DFT results

TaSi2 (P3112) | MVS | electronic density of states near the Fermi level (within about 0.4 eV) 0.260 states/eV per atom
HfV2WN2 (P4mm) | MS1 | calculated E$_g$ 0.00 eV